DFT results

Crystal, Symmetry, Case, Theory, Remark, Result
SnO, -, "antimony atom occupying a tin lattice site in a sheet, 25% Sb", PBE, -, density of states within about 0.4 eV of the Fermi energy 0.516 states/eV per atom
TaWSi4(100) surface, Cmmm, 6.9 Å film, vdW-DF-C09, doubtful: it includes the strain energy of another functional's geometry, surface energy σ 2.7 J/m2
1T-HfSe2, P-3m1, "two-dimensional (2D) nanosheet, 4 layers", PET-OMat-S+D3(BJ) (machine-learned potential), -, cleavage energy E_cl 0.4 J/m2
RuPtAuCu(110) surface, Pmm2, 6.7 Å film, PBE, -, density of states within about 0.2 eV of the Fermi energy 1.155 states/eV per atom; spin polarisation near the Fermi level -1.86 %; largest single-site spin moment (m_max) 0.770 Bohr magnetons
Ni3Zn2Al, P4/mmm, -, PBE, -, formation energy -0.4 eV atom⁻¹
Si3H, -, "two-dimensional (2D) nanosheet, with F for the outermost H", r2SCAN, -, electron affinity (EA) 5.8 eV
Mg4STe3, P3m1, "neutral Mg vacancy (site 2 of 4), 32-atom cell", PBE, "doubtful: the moment doesn't fit the electron count, so bands are partly filled on this k-mesh", total magnetic moment per cell 0.606 Bohr magnetons; largest single-site spin moment (m_max) 0.111 Bohr magnetons
ordered Mo0.5W0.5Si2, Cmmm, -, PBEsol, -, density of states within about 0.4 eV of the Fermi energy 0.124 states/eV per atom